{"formula": "PdIn₆Sn₂", "sg": "Amm2", "xc": "r2SCAN", "optical reflectivity R at 450 nm [%]": 80, "optical reflectivity R at 550 nm [%]": 81, "optical reflectivity R at 633 nm [%]": 82, "optical reflectivity R at 650 nm [%]": 82}
{"formula": "Zr₃PdZn₂", "sg": "P4mm", "xc": "r2SCAN", "optical reflectivity R at 450 nm [%]": 56, "optical reflectivity R at 550 nm [%]": 56, "optical reflectivity R at 633 nm [%]": 53, "optical reflectivity R at 650 nm [%]": 52}
{"formula": "Mg₅Au₃", "sg": "P6₃/mcm", "xc": "r2SCAN", "optical reflectivity R at 450 nm [%]": 76, "optical reflectivity R at 550 nm [%]": 82, "optical reflectivity R at 633 nm [%]": 83, "optical reflectivity R at 650 nm [%]": 83}
{"formula": "Mg₈IrPt₂", "sg": "C2/m", "xc": "r2SCAN", "optical reflectivity R at 450 nm [%]": 56, "optical reflectivity R at 550 nm [%]": 61, "optical reflectivity R at 633 nm [%]": 68, "optical reflectivity R at 650 nm [%]": 69}
{"formula": "Sc2MgAl", "sg": "P4/mmm", "xc": "r2SCAN", "optical reflectivity R at 450 nm [%]": 52, "optical reflectivity R at 550 nm [%]": 55, "optical reflectivity R at 633 nm [%]": 57, "optical reflectivity R at 650 nm [%]": 59}
{"formula": "Rh₇Pt₂", "sg": "P3̄1m", "xc": "r2SCAN", "optical reflectivity R at 450 nm [%]": 77, "optical reflectivity R at 550 nm [%]": 82, "optical reflectivity R at 633 nm [%]": 82, "optical reflectivity R at 650 nm [%]": 82}
{"formula": "ErSi₂", "sg": "Cmcm", "xc": "r2SCAN", "optical reflectivity R at 450 nm [%]": 45, "optical reflectivity R at 550 nm [%]": 45, "optical reflectivity R at 633 nm [%]": 49, "optical reflectivity R at 650 nm [%]": 49}
{"formula": "SrZnIn₂", "sg": "Cmcm", "xc": "r2SCAN", "optical reflectivity R at 450 nm [%]": 65, "optical reflectivity R at 550 nm [%]": 63, "optical reflectivity R at 633 nm [%]": 60, "optical reflectivity R at 650 nm [%]": 59}
{"formula": "BaZn₄Ge₃", "sg": "P4/mmm", "xc": "r2SCAN", "optical reflectivity R at 450 nm [%]": 55, "optical reflectivity R at 550 nm [%]": 53, "optical reflectivity R at 633 nm [%]": 53, "optical reflectivity R at 650 nm [%]": 53}
{"formula": "MgIr2Si", "sg": "P4/mmm", "xc": "r2SCAN", "optical reflectivity R at 450 nm [%]": 42, "optical reflectivity R at 550 nm [%]": 47, "optical reflectivity R at 633 nm [%]": 48, "optical reflectivity R at 650 nm [%]": 48}
{"formula": "HfAl2Ge", "sg": "I4/mmm", "xc": "r2SCAN", "optical reflectivity R at 450 nm [%]": 61, "optical reflectivity R at 550 nm [%]": 59, "optical reflectivity R at 633 nm [%]": 57, "optical reflectivity R at 650 nm [%]": 56}
{"formula": "Hf₂SnC", "sg": "R3̄m", "xc": "r2SCAN", "optical reflectivity R at 450 nm [%]": 47, "optical reflectivity R at 550 nm [%]": 46, "optical reflectivity R at 633 nm [%]": 47, "optical reflectivity R at 650 nm [%]": 48}
{"formula": "Ba₂Ir₂In", "sg": "Immm", "xc": "r2SCAN", "optical reflectivity R at 450 nm [%]": 47, "optical reflectivity R at 550 nm [%]": 47, "optical reflectivity R at 633 nm [%]": 48, "optical reflectivity R at 650 nm [%]": 49}
{"formula": "La2MgCu4Ga3", "sg": "P-4m2", "xc": "r2SCAN", "optical reflectivity R at 450 nm [%]": 51, "optical reflectivity R at 550 nm [%]": 50, "optical reflectivity R at 633 nm [%]": 58, "optical reflectivity R at 650 nm [%]": 60}
{"formula": "Mg₃Al₁₃", "sg": "Amm2", "xc": "r2SCAN", "optical reflectivity R at 450 nm [%]": 89, "optical reflectivity R at 550 nm [%]": 88, "optical reflectivity R at 633 nm [%]": 85, "optical reflectivity R at 650 nm [%]": 84}
{"formula": "Sr₅Mg₄In", "sg": "P4/mmm", "xc": "r2SCAN", "optical reflectivity R at 450 nm [%]": 58, "optical reflectivity R at 550 nm [%]": 63, "optical reflectivity R at 633 nm [%]": 54, "optical reflectivity R at 650 nm [%]": 54}
{"formula": "SrLaSe₂", "sg": "P4/mmm", "xc": "r2SCAN+rVV10", "optical reflectivity R at 450 nm [%]": 9, "optical reflectivity R at 550 nm [%]": 9, "optical reflectivity R at 633 nm [%]": 15, "optical reflectivity R at 650 nm [%]": 15}
{"formula": "Ti₅C₄N", "sg": "R3̄m", "xc": "r2SCAN", "optical reflectivity R at 450 nm [%]": 45, "optical reflectivity R at 550 nm [%]": 46, "optical reflectivity R at 633 nm [%]": 46, "optical reflectivity R at 650 nm [%]": 45}
{"formula": "Pt₉ZnSb₂", "sg": "P4/mmm", "xc": "r2SCAN", "optical reflectivity R at 450 nm [%]": 61, "optical reflectivity R at 550 nm [%]": 63, "optical reflectivity R at 633 nm [%]": 59, "optical reflectivity R at 650 nm [%]": 59}
{"formula": "Sc₃Ag₂Ga", "sg": "P4/mmm", "xc": "r2SCAN", "optical reflectivity R at 450 nm [%]": 42, "optical reflectivity R at 550 nm [%]": 46, "optical reflectivity R at 633 nm [%]": 53, "optical reflectivity R at 650 nm [%]": 55}
{"formula": "Zr₃Au₂Al₇", "sg": "R3̄m", "xc": "r2SCAN", "optical reflectivity R at 450 nm [%]": 56, "optical reflectivity R at 550 nm [%]": 56, "optical reflectivity R at 633 nm [%]": 57, "optical reflectivity R at 650 nm [%]": 56}
{"formula": "La₂Rh₃Si", "sg": "R3̄m", "xc": "r2SCAN", "optical reflectivity R at 450 nm [%]": 50, "optical reflectivity R at 550 nm [%]": 52, "optical reflectivity R at 633 nm [%]": 54, "optical reflectivity R at 650 nm [%]": 54}
{"formula": "La₄RhAgAu₂", "sg": "R3̄m", "xc": "r2SCAN", "optical reflectivity R at 450 nm [%]": 50, "optical reflectivity R at 550 nm [%]": 52, "optical reflectivity R at 633 nm [%]": 51, "optical reflectivity R at 650 nm [%]": 50}
{"formula": "Ca3Ag7Zn4", "sg": "C2/m", "xc": "r2SCAN", "optical reflectivity R at 450 nm [%]": 75, "optical reflectivity R at 550 nm [%]": 78, "optical reflectivity R at 633 nm [%]": 80, "optical reflectivity R at 650 nm [%]": 80}
{"formula": "NiInSn₃", "sg": "C2/m", "xc": "r2SCAN", "optical reflectivity R at 450 nm [%]": 72, "optical reflectivity R at 550 nm [%]": 73, "optical reflectivity R at 633 nm [%]": 73, "optical reflectivity R at 650 nm [%]": 74}
{"formula": "AgMnSe2", "sg": "P-3m1", "xc": "r2SCAN", "optical reflectivity R at 450 nm [%]": 31, "optical reflectivity R at 550 nm [%]": 24, "optical reflectivity R at 633 nm [%]": 21, "optical reflectivity R at 650 nm [%]": 21}
{"formula": "Ti₄Sn₂CN", "sg": "P3̄m1", "xc": "r2SCAN", "optical reflectivity R at 450 nm [%]": 46, "optical reflectivity R at 550 nm [%]": 52, "optical reflectivity R at 633 nm [%]": 50, "optical reflectivity R at 650 nm [%]": 49}
{"formula": "NbVB", "sg": "I4/mmm", "xc": "r2SCAN", "optical reflectivity R at 450 nm [%]": 51, "optical reflectivity R at 550 nm [%]": 56, "optical reflectivity R at 633 nm [%]": 56, "optical reflectivity R at 650 nm [%]": 56}
{"formula": "Ca₂NiGa₃", "sg": "Cm", "xc": "r2SCAN", "optical reflectivity R at 450 nm [%]": 54, "optical reflectivity R at 550 nm [%]": 57, "optical reflectivity R at 633 nm [%]": 55, "optical reflectivity R at 650 nm [%]": 55}
{"formula": "MgAg6Ga4", "sg": "P-6m2", "xc": "r2SCAN", "optical reflectivity R at 450 nm [%]": 67, "optical reflectivity R at 550 nm [%]": 63, "optical reflectivity R at 633 nm [%]": 71, "optical reflectivity R at 650 nm [%]": 74}
{"formula": "ScVRu2", "sg": "P4/mmm", "xc": "r2SCAN", "optical reflectivity R at 450 nm [%]": 63, "optical reflectivity R at 550 nm [%]": 67, "optical reflectivity R at 633 nm [%]": 65, "optical reflectivity R at 650 nm [%]": 64}
{"formula": "Sc₂Ru₅GaSi₂", "sg": "P4/mbm", "xc": "r2SCAN", "optical reflectivity R at 450 nm [%]": 48, "optical reflectivity R at 550 nm [%]": 45, "optical reflectivity R at 633 nm [%]": 44, "optical reflectivity R at 650 nm [%]": 43}